PBEsol gives Sn2TiSiO8 in No. 156 (external pressure of 2 GPa) an electron effective mass m* of 0.76 m_0. r²SCAN predicts that SrCaAsI in Pmm2 (+1% biaxial strain in the (001) plane) has an electron effective mass m* of 0.32 m_0.